Calculated properties

Formula, Space group, Case, Functional, Remark, Result
gas-phase dissociative electron attachment e⁻ + B(tBu)Cl2 → BCl2⁻ + tBu, -, -, CCSD(T)//ωB97X-D3(BJ), not checked against measurements, minimum energy thermochemically required for the reaction at 0 K 2.75 eV
polar o-Hf0.5Zr0.5O2 co-doped on the cation sublattice with Sc (6.25%) and Ta (6.25%), -, "fully relaxed, one Hf14Zr14Sc2Ta2O64 special quasirandom structure (SQS), single-domain, x_1 along the long axis and x_3 along P, with P referenced to fluorite", DFT-HSE06, not checked against measurements, elastic constant C11 352 GPa; elastic constant C22 409 GPa; elastic constant C33 401 GPa; elastic constant C23 130 GPa; elastic constant C13 97 GPa; elastic constant C12 134 GPa
zirconium cobalt phosphide ZrCoP, "Pnma, no. 62", "r2SCAN cell and atomic positions, with c > a > b", r2SCAN + spin-orbit coupling + Boltzmann transport with a constant mean free path, not checked against measurements, "three-axis average of the transverse orbital MR at a field-mean free path product of 100 T nm 4.1 %; three-axis average of the transverse orbital MR at a field-mean free path product of 1000 T nm 140 %; longitudinal Lorentz-force magnetoresistance Δρ/ρ_0 (three-axis mean, B × mean free path = 100 T nm) 0.64 %; longitudinal Lorentz-force magnetoresistance Δρ/ρ_0 (three-axis mean, B × mean free path = 1000 T nm) 9.6 %"
nickel tantalum sulfide Ni2Ta9S6, "P-62m, no. 189", r2SCAN-optimized geometry, r2SCAN + spin-orbit coupling, -, G/A (ballistic) across (0001) 0.226 ×10¹⁵ S/m²; G/A (ballistic) across (10-10) 0.0665 ×10¹⁵ S/m²; G/A (ballistic) across (11-20) 0.0669 ×10¹⁵ S/m²; G/A (ballistic) across (10-11) 0.213 ×10¹⁵ S/m²
"ZnO (wurtzite), Mg content 25% of all cation sites, Mg in alternate (0001) layers only", -, fully relaxed Zn36Mg12O48 supercell, r2SCAN+rVV10, -, mean Bader charge on Zn atoms 1.28 e; mean Bader charge on Mg atoms 1.73 e; mean Bader charge on O atoms -1.39 e
dissociation of adsorbed PH2 into adsorbed PH and H on Mo/N-terminated β-Mo2N(001), -, -, RPBE//rev-vdW-DF2, the saddle is mainly another motion than the bond's breaking, reaction barrier measured from the adsorbed reactant 0.10 eV
CH2NH adsorbed on Si-terminated PtSi(011) (axes b < a < c), -, -, detailed balance with unit sticking on optB88-vdW//rev-vdW-DF2, the same calculation in rev-vdW-DF2 missed its lab check on binding energies, log10 of the desorption rate constant in s⁻¹ at 200 °C -3.1; log10 of the desorption rate constant in s⁻¹ at 300 °C 0.4; log10 of the desorption rate constant in s⁻¹ at 400 °C 2.8
gas-phase dissociative electron attachment e⁻ + GeMeCl → GeCl⁻ + CH3, -, -, CCSD(T)//ωB97X-D3(BJ), not checked against measurements, minimum energy thermochemically required for the reaction at 0 K 1.42 eV
HfO2 (polar orthorhombic Pca2₁) doped with B on 6.25% of the cation sublattice and charge-balanced by vacancies on 1.56% of O sites, -, "fully relaxed Hf30B2O63 supercell, one special quasi-random structure", r2SCAN+rVV10, not checked against measurements, a-axis lattice parameter 5.219 Å; lattice parameter b 5.047 Å; c-axis lattice parameter 5.024 Å
platinum, "Fm-3m, no. 225", "freestanding [110]-oriented nanowire, 0.64 nm in diameter,, 6 atoms per unit cell", DFT-PBEsol, this method missed its lab check on elements' work functions, workfunction ϕ 5.57 eV
CH2NC* + O* → CHNC* + OH* step on the (111) surface of Mo, -, -, r2SCAN+rVV10//rev-vdW-DF2, not checked against measurements, energy of reaction with all species adsorbed separately 0.26 eV
the reaction 3 Mo(N(CH3)2)4(g) + SiCl4(g) → Mo3Si(s) + 12 CH3NCH2(g) + 4 H2(g) + 4 HCl(g), -, -, ωB97M(2) with measured sublimation enthalpies and rev-vdW-DF2's formation energy of the solid, the same calculation in ωB97M-V missed its lab check, ΔH_rxn(298 K) 8.68 eV